Simulation summary

At the r2SCAN+rVV10 level, a surface F atom (bonded to 2 In; level with the surface's top heavy atom; one of 3 alike) of fluorinated bixbyite In₂O₃(111) at a bridging F coverage of 3.4 nm⁻² shows a smallest bond length d(F–In) of 2.20 angstrom and a longest F-In bond distance of 2.27 angstrom.